[r²SCAN on HSE06 geometries] hexagonal germanium dioxide, F–F defect pair (F_O–F_O), charge -1, spin 1/2, about C1 symmetry, nucleus: O with 2 Ge at 1.72 to 1.82 Å, 4.06 Å from the atom with the most spin (remark: this charge is never the stable one): quadrupole coupling eQVzz/h of ¹⁷O = -6.28 MHz, net spin on the atom (in its Voronoi cell) = 0.072 electrons
[rev-vdW-DF2] MoOF₄ on the (110) surface of molybdenum precovered with 7.1 CH₃ species per nm², 1.12 nm² cell (remark: the layer rearranges into a higher form than its reference, and a lower one may exist): net Bader charge on the adsorbate = -2.13 e, work function change on adsorption = 1.08 eV, highest harmonic wavenumber of the adsorbate = 559 cm-1
[PBE0-D3(BJ) on r²SCAN+rVV10 geometries] amorphous As2Se3, reaction Se-Se + H2 → Se-H + H-Se of one molecule with one Se-Se bond, at one 2.37 Å bond picked as typical, with the attacked Se bonded to 1 Se and 1 As, and the leaving Se to 1 Se and 1 As at an angle of 101° to the bond (remark: the same calculation in r2SCAN+rVV10 missed its lab check on reaction energies; a learned potential made the glass): reaction energy (from the free gas and the empty glass, negative if favourable) = -0.06 eV
[RPBE] Ta substituting for Ni at the Σ3 (111)[1-10] symmetric tilt grain boundary in CsCl-type NiAl, one solute atom per 0.57 nm² (remark: not checked against measurements; the fracture surfaces are metastable): Rice-Wang change in the work of separation per solute atom (negative if embrittling) (solute at its most stable site on either fracture surface) = -0.63 eV
[r2SCAN] HfC (Fm-3m), Co migration by the interstitial mechanism: Bader charge of Co (in the lowest state) = 0.21 e, magnetic moment of Co (in the lowest state) = 1.42 μB, relaxation volume (in the lowest state) = 16.5 Å³, shortest Co-C distance (in the lowest state) = 2.00 Å, shortest Co-Hf distance (in the lowest state) = 2.30 Å
[rev-vdW-DF2] elementary step *SiH₃Br → *SiH₃ + *Br over Sc/Si-terminated ScSi(010) (lattice parameters ordered c < a < b) (remark: the saddle has no imaginary mode on a rigid slab; it probably has a faster way to split; the saddle is mainly another motion than the bond's breaking): Si-Br distance in the transition state (breaking bond) = 2.57 Å, net Bader charge on the adsorbate in the transition state = -1.22 e, zero-point correction to the forward barrier = 0.00 eV
[HSE06 on r²SCAN geometries] GaSb (F-43m), recoiling Sb atom, bonded to 4 Ga, 144-atom cell at 0 K, kicked along [-0.2 -1 -0.57], 29° from pointing at a bonded neighbour, on a line that passes 1.3 Å from the Ga atom 2.3 Å ahead, one trajectory after a recoil of 14.3 eV (remark: not checked against measurements): potential energy over the perfect crystal's (at the trajectory's highest frame) = 12.26 eV
[r²SCAN+rVV10] Ge(100)-(2×1), with one H on each dimer atom, after adsorbing 1.6 HF per nm², reaction HF(g) → HF(surface, split or whole), 1.28 nm² cell (remark: this method missed its lab check on metals; a rebuilt layer, which a real surface needn't reach): mean reaction energy (from zero up to this coverage) = -0.55 eV, mean reaction energy (from 0.8 per nm² up to this coverage) = -0.72 eV
[rev-vdW-DF2] reaction Co(iPr-dad)2* → Co(CH3CH(CH3)NCHCNCH(CH3)CH3)(iPr-dad)* + H* on Co/Si-terminated CoSi(100) precovered with 20.5 Co per nm², 1.56 nm² cell, iPr-dad: 1,4-diisopropyl-1,4-diazabutadiene (remark: this method missed its lab check on clean surfaces' barriers; the surface itself rearranges; DFT didn't follow the whole path; it binds differently on the clean surface): energy of the transition state less that on the clean surface, both relative to the gas = -2.63 eV
[rev-vdW-DF2] In at the coincidence interface of Cu(111) with two sheets of graphene, one solute atom per 0.66 nm², matched at 12:13 surface cells, rotated by 16.1°, graphene strained by -1.5% and -1.5% (remark: not checked against measurements; an idealized interface, with no sites tried inside the graphene): segregation energy from a substitutional site in bulk Cu (negative if bound) (most stable site) = -0.89 eV
[r2SCAN] interstitial O near the interface of monoclinic HfO2(001) on amorphous SiO2, 2.2 Å into the monoclinic HfO2 from interface 1, bonded to 2 Hf + 1 O at charge +2, bonded to 2 Hf + 1 Si at charge -2 (remark: one site in one model; the defect moves or rebonds away from this site; not converged with the cell's size; its depth differs with its charge; the same calculation in HSE06 missed its lab check): effective correlation energy U (charge +1) = 0.71 eV, effective correlation energy U (charge 0) = 0.23 eV, effective correlation energy U (charge -1) = -0.31 eV
[HSE06 on r²SCAN geometries] Sn-doped BP (F-43m, 3.12% of B sites substituted, 1.3×10²¹ cm⁻³), periodic array of neutral dopants, at the undoped r2SCAN lattice, no spin-orbit coupling (remark: not checked against measurements): band velocity relative to the undoped band's (corrected for the array's band folding, at the Fermi surface) = 1.01, spectral weight kept by the unfolded band (at the Fermi surface) = 77 %, share of the band on Sn (at the Fermi surface) = 7.1 %, share of the band on the replaced atom before doping (at the Fermi surface) = 1.2 %
[PBE0-D3(BJ) on r²SCAN+rVV10 geometries] ZrSiO₄ in non-crystalline form, reaction Zr-O + NH3 → Zr-NH2 + H-O of one molecule with one Zr-O bond, at one 1.98 Å bond picked for a low transition state, with the attacked Zr bonded to 6 O, and the leaving O to 2 Zr at an angle of 103° to the bond (remark: the same calculation in r2SCAN+rVV10 missed its lab check on reaction energies; a learned potential made the glass; other bonds change too; the search is unsure in glasses with a metal; the attacked bond doesn't fully break): reaction energy (from the free gas and the empty glass, negative if favourable) = -0.48 eV
[HSE06] an O vacancy with added H near the interface of SiO2 on the polar faces of 4H-SiC, 5.0 Å into the amorphous SiO2 from interface 1, the Si face, (0001), of 4H-SiC against SiO2 (remark: one site in one model): net spin moment (charge state 0) = 1 μB, length of the H atom's shortest bond, to Si (charge state 0) = 1.456 Å, intrinsic atomic orbital (IAO) charge of the H atom (charge state 0) = -0.16 e, largest Hirshfeld spin of one atom, on Si (charge state 0) = 0.64 μB
[DD-PBE0 on HSE06 geometries] zinc-blende gallium phosphide (F4̄3m), Ti substituting for Ga, charge 0, spin 1/2, about D2 symmetry, nucleus: Ti with 4 P at 2.42 to 2.43 Å, part of the defect and with the most spin: net spin on the atom (in its Voronoi cell) = 0.889 electrons
[r²SCAN+rVV10] amorphous GeSe, reaction Ge-Ge + H2S → Ge-SH + H-Ge of one molecule with one Ge-Ge bond, mean over 3 typical bonds (remark: barely checked against measurements; a learned potential made the glass; probably about 0.2 eV too low, to judge by coupled cluster on molecules; many such bonds gave no path; at some sites the attacked bond doesn't fully break; at some sites it includes a lasting rearrangement of the glass): transition-state energy (relative to the free gas and the empty glass) = 1.60 eV
[PBEsol on r²SCAN geometries] Au (Fm-3m), Au migration by the vacancy mechanism, self-diffusion: activation energy of diffusion with equilibrium vacancies = 1.35 eV
[r2SCAN] Y diffusion along the Σ11 [11̄0] symmetric tilt boundary with a (113) boundary plane in fcc Ir (remark: this method missed its lab check): energy of the substitutional Y above the most stable state of Y there = 0.56 eV, energy of the pair of substitutional Y and a vacancy on Ir sites above the most stable state of Y there = 0.00 eV
[HSE06 ΔSCF on r²SCAN+rVV10 geometries] a-Al₂O₃ (7.2 OH/nm²), surface Al atom (bonded to 5 O, and to S of the adsorbate; 2.0 Å below the adsorbate-free surface's top heavy atom) beside intact adsorbed HexSH, coverage 0.45 per nm² (remark: its lab check passed, but had no case like this; one small patch, and a learned potential made the glass; the surface is metastable, as it has a lower form; its calibration, in a metal, may not carry over): core-level Al 2p3/2 binding energy (from the vacuum level of the adsorbate-free surface, calibrated to one measured line) = 79.72 eV
[RPBE on r²SCAN geometries] platinum (Pt) (Fm3̄m), F interstitial at the (111) CTB (remark: not checked against measurements): segregation energy (on the lowest site in the fault, negative if bound) = -0.582 eV
[r²SCAN+rVV10//rev-vdW-DF2] reaction Hf(CH3)(NH2)Cp2* → Hf(CH3)Cp2* + NH2* on Hf/N-terminated HfN(100) (remark: the same calculation in rev-vdW-DF2 missed its lab check): activation barrier from the adsorbed reactant = 0.85 eV
[BEEF-vdW on rescaled rev-vdW-DF2 geometries] Ir_Ni defect 0.1 Å beneath the Ni/Si-terminated (010) surface of NiSi, axes b < a < c (remark: the same calculation in rev-vdW-DF2 missed its lab check on pure metals): substitution energy (Ir taken from solid Ir, Ni returned to ferromagnetic solid Ni) = -0.11 eV, segregation energy (from the like site 5.0 Å deep, negative if this site is favored) = 0.24 eV
[r2SCAN] amorphous In-Zn mixed oxide with a molar In-to-Zn ratio of 5:1, O atom (bonded to 2 In and 2 Zn at 2.00 to 2.27 Å), defect-free, quenched sample 3 (remark: such values missed their lab check; a learned potential made the glass): quadrupole coupling C_Q of ¹⁷O = 3.38 MHz, field-gradient asymmetry η = 0.17
[HSE06 ΔSCF on r²SCAN+rVV10 geometries] bare, unpassivated (1̄11) surface of the monoclinic polymorph of ZrO₂, C atom (in C12H29N3Ta; bonded to N and 3 C) of reacted Ta(NtBu)(NEt2)3 (split into C12H29N3Ta (on O and Zr) and C4H10N (on Zr)), coverage 0.56 per nm² (remark: not checked against measurements; other products may be lower): core-level C 1s binding-energy shift (relative to C bonded to N and 3 C in gaseous Ta(NtBu)(NEt2)3) = 0.36 eV
[HSE06 at r²SCAN's lattice] 2H-aluminum nitride, Y–N defect pair (Y_Al–Nᵢ), charge +3, C1 symmetry, local vibrational mode: the 2nd highest of 2 (remark: the structure may be metastable in r2SCAN): harmonic wavenumber = 1040 cm-1
[rev-vdW-DF2] CH₃C(CH₃)NH* → CH₃C(CH₃)N* + H* on the Al-terminated Ni₂Al₃(101̄1) surface (remark: the surface itself rearranges): N-H distance in the transition state (breaking bond) = 1.47 Å, magnitude of the transition state's imaginary frequency (rigid slab) = 1330 cm-1, net Bader charge on the adsorbate in the transition state = -2.18 e, zero-point correction to the forward barrier = -0.20 eV
[RPBE] interfacial diffusion of Ge along the Ti-terminated Ir(111)–TiN(111) coincidence boundary, matched at 16:13 surface cells, rotated by 13.9°, TiN strained by 0.8% and 0.8% (remark: the same calculation in r2SCAN missed its lab check; an idealized interface): energy of the substitutional Ge above the most stable state of Ge there = 0.00 eV
[r²SCAN on r²SCAN+rVV10 geometries] amorphous Nb2O5, reaction Nb-O + H2 → Nb-H + H-O of one molecule with one Nb-O bond, lowest found in a search over such bonds (remark: the same calculation in r2SCAN+rVV10 missed its lab check on reaction energies; a learned potential made the glass; the search is unsure in glasses with a metal; reducing the cations instead may be far more favourable; the attacked bond doesn't fully break): reaction energy (from the free gas and the empty glass, negative if favourable) = -0.23 eV
[rev-vdW-DF2//r²SCAN+rVV10] (0001) facet of LaF₃, ligand transfer F* + GaCl3 → Cl* + GaFCl2, which hands Cl to a top La atom (originally bonded to 9 F), 1.33 nm² cell (remark: not checked against measurements): adsorption energy before reaction (negative if bound) = -1.40 eV, reaction energy (from the separated reactants to the separated products) = 0.24 eV, reaction energy (from the separated reactants to the adsorbed products, before desorption) = -0.54 eV, desorption energy of the gaseous product = 0.78 eV
[r2SCAN] amorphous In-Ga oxide (In:Ga = 2:1), O atom (bonded to 3 In and 1 Ga; 2.42 Å from the defect) at an O vacancy (charge +2; the missing O was bonded to 2 In and 2 Ga; nearest metals Ga at 2.3 Å, Ga at 2.3 Å, In at 2.4 Å, In at 2.4 Å and In at 3.6 Å) (remark: such values missed their lab check; a learned potential made the glass): quadrupole coupling C_Q of ¹⁷O = -2.91 MHz, field-gradient asymmetry η = 0.46
[r²SCAN on HSE06 geometries] diamond (carbon), Al–vacancy pair (Al_C–V_C), charge -2, spin 1/2, about C2h symmetry, nucleus: C with 3 C at 1.50 to 1.52 Å and 1 Al at 2.02 Å, with the most spin, mean of 4 alike (remark: in a test radical the isotropic part was over 25% off the all-electron value): isotropic ¹³C hyperfine coupling a = 77.1 MHz, axial ¹³C hyperfine coupling b (A∥ = a + 2b) = 20.4 MHz
[r²SCAN+rVV10] CdCl₂ (top)/GaSe (bottom) bilayer with antiparallel orientation and AbbA AcB stacking, sites lettered from the bottom, anions in capitals, strained to a common lattice (remark: not checked against measurements): energy relative to AbbA BaC stacking = 61.26 meV per unit cell, interlayer spacing between the facing atomic planes = 3.808 Å, electrostatic potential step (vacuum above minus below) = 13.2 mV